MVS predicts that ScPdCuSn(1 1 0) surface (F-43m, no. 216) (6.8-Å-thick slab) has a near-Fermi-level density of states (DOS, window half-width ≈ 0.2 eV) of 0.643 states/eV per atom. GGA-PBEsol gives a (0001) surface slab of CoNi3Cu2 (~12 Å thick) a near-Fermi-level density of states (DOS, window half-width ≈ 0.2 eV) of 1.233 states/eV per atom, a spin polarisation in the vicinity of the Fermi level of -72.93 % and a largest local spin magnetic moment μ_spin of 1.780 Bohr magnetons. OFR2 gives Ba2NiO4(0 0 1) surface (I4/mmm, no. 139) (12.9-Å-thick slab) a near-Fermi-level density of states (DOS, window half-width ≈ 0.2 eV) of 1.004 states/eV per atom. vdW-DF-cx predicts that Ta2Rh3(1 0 0) surface (Fdd2, no. 43) (9.4-Å-thick slab) has a near-Fermi-level density of states (DOS, window half-width ≈ 0.2 eV) of 0.930 states/eV per atom. r²SCAN gives LaIrGe(0 0 1) surface (P213, no. 198) (6.5-Å-thick slab) a near-Fermi-level density of states (DOS, window half-width ≈ 0.2 eV) of 0.677 states/eV per atom. r²SCAN gives Y3ZnAl2(10-10) surface (P-3m1, no. 164) (4.4-Å-thick slab) a near-Fermi-level density of states (DOS, window half-width ≈ 0.2 eV) of 0.799 states/eV per atom. r2SCAN+rVV10 gives the (100) surface of Ti4CoCu3 (I4mm) (4.3 Å film) a near-Fermi-level density of states (DOS, window half-width ≈ 0.2 eV) of 0.904 states/eV per atom. GGA-PBEsol predicts that ordered PdIn0.5Ga0.5(11-20) surface (P63/mmc, no. 194) (8.3-Å-thick slab) has a near-Fermi-level density of states (DOS, window half-width ≈ 0.2 eV) of 0.424 states/eV per atom. AM05 gives B19 TiAu(1 0 0) surface (13.8-Å-thick slab) a near-Fermi-level density of states (DOS, window half-width ≈ 0.2 eV) of 1.286 states/eV per atom, a spin polarisation in the vicinity of the Fermi level of 1.80 % and a largest local spin magnetic moment μ_spin of 1.042 Bohr magnetons. HSE predicts that V2CGe(11-20) surface (R3m, no. 160) (8.8-Å-thick slab) has a near-Fermi-level density of states (DOS, window half-width ≈ 0.2 eV) of 0.409 states/eV per atom. LDA gives MgAg8In2(1 0 0) surface (C2/m, no. 12) (21.5-Å-thick slab) a near-Fermi-level density of states (DOS, window half-width ≈ 0.2 eV) of 0.303 states/eV per atom. HSE predicts that the (110) surface of Ca4Mg (I4/m) (13.6 Å film) has a near-Fermi-level density of states (DOS, window half-width ≈ 0.2 eV) of 1.060 states/eV per atom.